DFT results

Within rev-vdW-DF2, the band of the Si-O stretch of O bonded to Hf and Si (mixed with the Hf-O stretch of O bonded to Hf and Si; one mode per cell) at the reacting site before the step O-HfBr3* + H → O-HfBr2* + HBr (earlier: HfBr4 binds at O-H and loses Br as HBr) on hydroxylated α-cristobalite SiO2(101) (single silanols, 4.9 OH/nm²) (1.6 nm² cell) (remark: not checked against measurements) is found to have an absolute IR intensity A per cell (E-field perpendicular to the surface) of 380 km/mol.